DFT results

Crystal & Case & Theory & Remark & Result \\
\hline
Ga dangling bond (backed by two As and one O) with added OH near the interface of Al2O3 on cation-terminated In0.5Ga0.5As(001) & 0.4 Å into the In$_{0.5}$Ga$_{0.5}$As from interface 1, its upper cation-terminated (001) face against Al$_{2}$O$_{3}$ & r²SCAN & one site in one model; the site was built around H, so may be tight; a lower structure may be missing; not checked against measurements & E$_{b}$ (positive if bound) relative to an isolated OH radical at fixed charge 0 4.22 eV; binding energy (positive if bound) relative to a free OH radical (Fermi level at the VBM of In0.5Ga0.5As) 3.66 eV; binding energy (positive if bound) relative to a free OH radical (Fermi level at mid-gap of In0.5Ga0.5As) 3.76 eV; binding energy (positive if bound) relative to a free OH radical (Fermi level at the CBM of In0.5Ga0.5As) 3.85 eV \\
a Si dangling bond (backed by two N and one O) with added OH near the interface of Si4O5N2 on Si(001) & 4.1 Å into the amorphous Si4O5N2 from interface 1 & HSE06 & one site in one model; the site was built around H, so may be tight; a lower structure may be missing; not checked against measurements & E$_{b}$ (positive if bound) relative to an isolated OH radical at fixed charge 0 4.10 eV; binding energy (positive if bound) relative to a free OH radical (Fermi level at the VBM of Si) 4.10 eV; binding energy (positive if bound) relative to a free OH radical (Fermi level at mid-gap of Si) 4.10 eV; binding energy (positive if bound) relative to a free OH radical (Fermi level at the CBM of Si) 4.10 eV \\